{"formula": "a-InGaZnO4", "case": "In atom (neighbours O at 2.14, 2.14, 2.15, 2.17 and 2.25 Å; nearest metal In at 3.19 Å; 4.31 Å from the defect) at an O vacancy holding one H (charge 0; as H on metal; the missing O was bonded to 1 In, 1 Ga and 1 Zn; nearest metals Ga at 1.8 Å, In at 2.0 Å, Zn at 2.5 Å, Zn at 2.8 Å and Ga at 3.6 Å)", "xc": "HSE06 on r2SCAN geometries", "remark": "a learned potential made the glass; it may ionize in a larger cell; this form is never the stable one in HSE06", "Ns↑ − Ns↓ in the atom's PAW sphere [electrons]": 0.003, "p component of the local spin magnetization in the PAW sphere [electrons]": 0.001, "on-site d spin population (PAW sphere) [electrons]": 0.000}